At the r²SCAN on HSE06 geometries level, the H$_\text{i}$-C$_\text{Si}$ associate in Si (charge 0, spin 1/2, about C3v symmetry, nucleus: Si with 4 Si at 2.31 to 2.35 Å, 2.31 Å from the atom with the most spin, mean of 3 alike) (remark: the isotropic part lacks core polarization) shows an isotropic part of the ²⁹Si hyperfine tensor of 11.8 MHz and an anisotropic part b of the silicon-29 hyperfine interaction (where A∥ = a + 2b) of 1.06 MHz.